Computed values

melt-quenched amorphous O₆₆.₆₇Ti₃₃.₃₃, carbon replacing oxygen (CO), arithmetic mean over sites by HSE06 hybrid DFT (remark: this method failed its lab check; a learned potential made the glass) => ε(+/2+) − Ev 3.53 eV, Ec − ε(+/2+) 0.71 eV
Y2Pd3AuGe4 (P-4m2) by r2SCAN meta-GGA => EFG tensor eigenvalue Vzz for Au -4.04 ×10²¹ V/m², EFG asymmetry (Au) 0.00, Au NQCC (absolute value) 53.4 MHz, highest Au NQR frequency 26.7 MHz
Au₂MgF₈ (I4̄) by r2SCAN meta-GGA => EFG tensor eigenvalue Vzz for Au -16.6 ×10²¹ V/m², EFG asymmetry (Au) 0.11, Au NQCC (absolute value) 220 MHz, highest Au NQR frequency 110 MHz
CaBa₂F₆ (Immm), lanthanum replacing barium (LaBa), defect formation energy minimized over growth conditions by r2SCAN with HSE06 band edges (remark: further charges may be stable) => formation energy in the +1 charge state with the Fermi level at the valence band maximum -7.09 eV, formation energy in the -2 charge state with the Fermi level at the valence band maximum 17.06 eV, formation energy in the -3 charge state with the Fermi level at the valence band maximum 25.70 eV
Al₅P₃Se₃ (Pmm2) by r2SCAN meta-GGA => square root of the a-axis mean-square displacement of Se at 298 K 0.108 angstrom, rms displacement of Se along the b axis at 298 K 0.094 angstrom, rms displacement of Se along c at 298 K 0.096 angstrom
GaMnZr₂ (P4/mmm) by r2SCAN + SOC => magneto-crystalline anisotropy energy density K_MCA 0.0002 MJ/m³, anisotropy energy E_ani 0.0001 meV per magnetic atom
Zn₃Au₂CuHf₂Sc (Amm2), 197Au Mössbauer parameters by r2SCAN meta-GGA => quadrupole splitting (QS) at the Au site 2.99 mm/s, EFG tensor eigenvalue Vzz for Au 28.1 ×10²¹ V/m², EFG asymmetry (Au) 0.19
La4SnP2 (Cmcm) by r2SCAN+rVV10 => calculated electronic band gap 0.0 eV
Sr₅Ba (C2/m) by r2SCAN meta-GGA => mean atomic volume 58 Å³/atom
MnTl₂Cl₃F (Immm) by r2SCAN + SOC => magneto-crystalline anisotropy energy density K_MCA 0.0077 MJ/m³, anisotropy energy E_ani 0.0082 meV per magnetic atom
PtNiCrV (Pmmm) by r2SCAN meta-GGA => EFG tensor eigenvalue Vzz for Pt 4.41 ×10²¹ V/m², EFG asymmetry (Pt) 0.56
Au₂SiBi (R3̄m), 197Au Mössbauer parameters by r2SCAN meta-GGA => quadrupole splitting (QS) at the Au site 0.34 mm/s, EFG tensor eigenvalue Vzz for Au 3.24 ×10²¹ V/m², EFG asymmetry (Au) 0.00
Zn₂MgSr₈ (C2/m) by r2SCAN meta-GGA => Zn NQCC (absolute value) 7.71 MHz, highest Zn NQR frequency 2.31 MHz
SrSiN₂ (P2₁/c), silicon self-interstitial (Siᵢ), defect formation energy minimized over growth conditions by r2SCAN with HSE06 band edges (remark: further charges may be stable) => formation energy in the +4 charge state with the Fermi level at the valence band maximum 0.03 eV, formation energy in the +3 charge state with the Fermi level at the valence band maximum 0.99 eV
BeNa₂B₂O₅ (C2/c), boron self-interstitial (Bᵢ) by r2SCAN with HSE06 band edges (remark: further charges may be stable) => emission linewidth at 300 K for hole capture by the 0 charge state 0.97 eV
eitelite Na₂MgC₂O₆, 300 K by r2SCAN meta-GGA => percent of heat-carrying phonon scattering due to four-phonon processes 15, off-diagonal contribution to lattice thermal conductivity in percent 13
Cr₃MnP₆Te₂O₂₄ (P1) by r2SCAN+U => me* along [101̄] 5.9 m_e
Au₂CaF₁₂ (C2) by r2SCAN+rVV10 => Au NQCC (absolute value) 46.9 MHz, highest Au NQR frequency 23.5 MHz
ZnPt₂Y₄ (R3̄m) by r2SCAN meta-GGA => EFG tensor eigenvalue Vzz for Pt -0.43 ×10²¹ V/m², EFG asymmetry (Pt) 0.00
Cs2AgICl6 (I4/mmm) by r2SCAN+rVV10 shifted to the HSE06 gap => n(589 nm) 0.86
VCoIr6 (P4/mmm) by r2SCAN meta-GGA => EFG tensor eigenvalue Vzz for Co -0.44 ×10²¹ V/m²
stibnite Sb₂S₃, chromium replacing antimony (CrSb), multiplicity 4, Wyckoff letter c, fractional position 0.35, 0.25, 0.97 by r2SCAN+rVV10 with HSE06 band edges => zero-phonon line energy E_ZPL for capture of a hole by the defect with charge -1 1.36 eV, relaxation energy for hole capture in charge state -1 0.53 eV, ⟨ħω⟩ (h⁺ capture, initial q = -1) 28 meV, lower bound on the Huang–Rhys factor S for hole capture in charge state -1 19.2, classical barrier for nonradiative hole capture in charge state -1 0.32 eV, luminescence peak if a centre of charge -1 captures a hole radiatively 0.83 eV
AlGa₂Ta (I4̄m2) by r2SCAN meta-GGA => first (lowest) plasmon energy 16.10 eV, bandwidth of hyperbolic dispersion 0.00 eV
C13H9NO3 (P-1) by r2SCAN+rVV10 => average partial charge on hydrogen by Bader partitioning 0.09 e
IrNi₄V (C2/m) by r2SCAN meta-GGA => EFG tensor eigenvalue Vzz for Ir 8.59 ×10²¹ V/m², EFG asymmetry (Ir) 0.59
Cu4Mo5O17 (P-1) by HSE06 + SOC (remark: The electrons are so heavy that they may hop rather than move in bands, which the calculation assumes) => intrinsic Seebeck coefficient along the least conductive principal axis at 900 K 286 uV/K
Te₂SO₇ (Pmn2₁), carbon replacing oxygen (CO), site multiplicity 4, Wyckoff letter b, coordinates 0.24, 0.91, 0.87 by r2SCAN+rVV10 with HSE06 band edges (remark: further charges may be stable) => no-phonon line energy for electron trapping by the defect in charge state +2 2.90 eV, dFC (electron capture, initial charge state +2) 1.25 eV, average phonon energy for electron capture in charge state +2 47 meV, lower bound on the electron–phonon coupling strength (Huang–Rhys S) for electron capture at defect charge +2 26.5, classical activation energy for non-radiative electron capture by a centre of charge +2 0.54 eV, PL peak position for radiative electron capture by the +2 charge state 1.65 eV
Ir₃Rh₃Mg₂B₄ (Pm) by r2SCAN meta-GGA => universal anisotropy factor AU 0.44
Pd₆CrV₂ (Fmmm) by r2SCAN + SOC => μ_orb of Cr (spins ∥ b) 0.002 μ_B, V orbital moment for magnetization along the a axis 0.008 μ_B, Cr orbital moment for magnetization along the a axis 0.012 μ_B
Ca5Pd2Au2 (Cmce) by r2SCAN meta-GGA => EFG tensor eigenvalue Vzz for Au 1.85 ×10²¹ V/m², EFG asymmetry (Au) 0.29
Sc8Ru2Pt (Imm2) by r2SCAN meta-GGA => EFG tensor eigenvalue Vzz for Pt -16.8 ×10²¹ V/m², EFG asymmetry (Pt) 0.48
IrRh₂Y (R3̄m) by r2SCAN meta-GGA => EFG asymmetry (Rh) 0.29